compound & symmetry & system & functional & remark & result \\
\hline
PtZr$_2$Ge & - & thin (010)-oriented layer, about 8 Å thick (on the ordered crystal's own axes), with Ag for the outermost Pt & GGA-PBEsol & - & calculated bandgap 0.00 eV \\
Sc2Co2Zn & Immm & (100) surface, 5.9 Å film & r2SCAN meta-GGA & - & E$_{surf}$ 1.86 J m-2 \\
Mg5S4Se & I4/mmm & (100) surface, 5.6 Å film & HSE06 hybrid DFT & - & electron affinity χ 3.69 eV \\
EuH2 & Pnma & (010) surface, 5.4 Å film & r2SCAN meta-GGA & - & largest local magnetic moment (spin contribution) 6.585 Bohr magnetons \\
trigonal SnTiZr & P31m & V$_\text{Ti}$ (q = 0), 27-atom cell, from the pure elements & r2SCAN meta-GGA & - & E$_f$ 1.76 eV \\
orthorhombic red lead (Pb$_3$O$_4$) & Pbam & Cu$_\text{Pb}$ (site 2 of 2), 1 in 12 & DFT-LDA & doubtful: the run may have ended in a false, metastable or unconverged electronic or spin state & total magnetic moment per cell 0.000 Bohr magnetons; largest local magnetic moment (spin contribution) 0.000 Bohr magnetons \\
tetragonal Sn$_6$CdZnTe$_8$ & I4/mmm & - & v2-sregTM & - & DOS near E$_F$ (about ±0.4 eV) 0.196 states/eV per atom \\
tetragonal ZnMgO$_2$ & P4/nmm & (100) surface plane, 6.0 Å film & SevenNet-0 (machine-learned potential) & - & E$_{surf}$ 1.74 J m-2 \\
hexagonal Al$_3$Ir & P6$_3$/mmc & - & r²SCAN-L & - & DOS near E$_F$ (about ±0.4 eV) 0.209 states/eV per atom \\
tetragonal HgRb$_2$O$_2$ & I4/mmm & (110) surface plane, 8.7 Å film & DFT-LDA & - & calculated bandgap 2.03 eV \\
trigonal Sn$_2$Al$_3$CoSc$_3$ & P31m & In$_\text{Al}$, 1 in 9 & rev-vdW-DF2 & - & DOS near E$_F$ (about ±0.4 eV) 0.465 states/eV per atom \\
orthorhombic Mo$_2$CaO$_4$ & Cmcm & V$_\text{Ca}$ (q = 0), 42-atom cell, from the pure elements & AM05 & doubtful: it includes the strain energy of another functional's geometry & E$_f$ 2.78 eV \\
cubic Zn$_2$PdTi & F$\bar{4}$3m & V$_\text{Ti}$ (q = 0), 32-atom cell & HSE06 hybrid DFT & - & DOS near E$_F$ (about ±0.4 eV) 0.420 states/eV per atom \\
Mg$_8$SiSn$_3$ & - & thin (111)-oriented layer, about 12 Å thick, with Hg for the outermost Mg & DFT-LDA & - & work function 4.48 eV \\
rhombohedral NbHf$_5$N$_6$ & R32 & Ti$_\text{Hf}$ (site 2 of 2), 1 in 20 & HSE06 hybrid DFT & doubtful: it includes the strain energy of another functional's geometry & energy of substitution 0.32 eV \\
monoclinic Zn$_5$Hg$_3$S$_8$ & Pm & V$_\text{Hg}$ (q = 0) (site 1 of 3), 32-atom cell & EV93 & doubtful: the moment doesn't fit the electron count, so bands are partly filled on this k-mesh & calculated maximum gap around the Fermi energy 1.487 eV; calculated E$_{gap}$ (HOMO-LUMO) 0.000 eV \\
tetragonal InAgAu & I4mm & - & SevenNet-l3i5 (machine-learned potential) & - & volume 19.9 Å3/atom \\
monoclinic Ni$_2$ZrSi$_3$ & C2/m & - & GGA-PBEsol & - & DOS near E$_F$ (about ±0.4 eV) 0.381 states/eV per atom \\
Bi2Se2Te & R3m & sheet, 2 layers & HISS & doubtful & ionization energy 5.43 eV \\
HfCoNiGa & F-43m & Al substituting for Ga, 1 in 8 & GGA-PBEsol & doubtful & spin polarisation near the Fermi level -1.26 % \\
HRhS$_2$ & - & As$_\text{S}$ (4-fold site) in a sheet, 1 in 16 & r2SCAN meta-GGA & - & lattice parameter a 3.557 angstrom; unit cell dimension b 4.636 angstrom; vertical distance between the top and bottom atoms 6.270 angstrom; doped-site bond distance d$_{avg}$, averaged over the 4 nearest neighbours 2.404 angstrom; per-atom area change ΔA/A$_0$ 0.352 % \\
tetragonal Ta$_2$NbV$_2$C$_5$ & I4/mmm & - & optPBE-vdW & doubtful: it includes the strain energy of another functional's geometry & formation energy from the elements -0.57 eV atom⁻¹ \\
rhombohedral Cm$_3$CdO$_4$ & R$\bar{3}$m & Cm$_\text{Cd}$ (q = 0), 32-atom cell & GGA-PBEsol & - & total magnetic moment per cell 6.688 Bohr magnetons; largest local magnetic moment (spin contribution) 6.253 Bohr magnetons \\
Zr3Rh2AuAl3 & P-62m & neutral Au-on-Zr antisite, 27-atom cell, from the pure elements & r2SCAN meta-GGA & - & E$_f$ 1.82 eV \\
trigonal Cd$_3$MgS$_3$Se & P3m1 & (11$\bar{2}$0) surface plane, 4.1 Å film & r2SCAN meta-GGA & - & E$_{surf}$ 0.39 J m-2 \\
Sr2RuH6 & Fm-3m & (111) surface, 13.0 Å film & r2SCAN meta-GGA & - & calculated bandgap 2.56 eV \\
Sc6IrAg5 & Cmmm & (010) surface, 14.3 Å film & MVS & - & work function 3.78 eV \\
HgZn5S6 & P3m1 & neutral Zn vacancy (site 3 of 5), 36-atom cell, from the pure elements & PET-OMAD-S+D3(BJ) (machine-learned potential) & - & E$_f$ 3.98 eV \\
monoclinic Cu$_3$Ag$_5$ & C2/m & - & r2SCAN meta-GGA & doubtful & DOS near E$_F$ (about ±0.4 eV) 0.254 states/eV per atom \\
orthorhombic Ti$_2$N$_2$S & Cmc2$_1$ & (010) surface plane, 8.9 Å film & GGA-PBEsol & - & electron affinity χ 3.76 eV \\
tetragonal AuPd$_2$Hf & P4/mmm & - & r²SCAN+SOC & - & DOS near E$_F$ (about ±0.2 eV) 0.319 states/eV per atom; Fermi-surface average of v$_F$ 6.293 10⁵ m/s \\
TiRu2NiAlSi & I4mm & - & PET-OMat-S (machine-learned potential) & - & formation energy from the elements -0.65 eV atom⁻¹ \\